First-principles data

clean Ru(0001) surface, MoCl5 adsorbed on a full inhibitor layer of pyridine (bound by pyridine → pyridine*; 2.5 per nm²), 1.57 nm² supercell; r2SCAN+rVV10; shortest distance from the molecule's Cl to the surface's Ru 2.49 Å; height of the precursor's Mo above the undisturbed layer's top heavy atom 1.8 Å; net Bader charge of the adsorbed molecule -1.26 e